Simulation summary

the third intermediate in the aqueous cleavage of the Si-O bond of SiF3-OAs(OH)2 (a cluster model of arsenic-doped oxide) by HF (3 further explicit waters, etchant at 1 mol/L, associative path; at this point: adduct) was studied in B3LYP-D4/C-PCM, where its distance between the central Si and the leaving O equals 1.878 Å.

Within r2SCAN with HSE06 band edges, interstitial Na in wurtzite BeO in P63mc (remark: the carriers may be the host's own; a lower state may be missing; a further charge may be stable) is found to have a single stable charge state of the dopant of 1 e.